According to G0W0 with spin-orbit coupling, ordered TlBr₀.₅Cl₀.₅ [R-3m, No. 166] has a calculated band gap of 3.68 eV.